First-principles data

[LDA] SrNiO2 (Cmcm): magnetic moment = 0.10 μB per atom